First-principles data

compound & symmetry & theory & ion-clamped dielectric constant within the independent-particle approximation (IPA) & Abbe's number & polarization anisotropy of the absorption onset [eV] & optical absorption coefficient α at 589 nm [per μm] \\
\hline
CsN2Ta & I-42d & r2SCAN+rVV10 with independent particles and HSE06's gap & 5.40 & 10.7 & 0.13 & 0.00 \\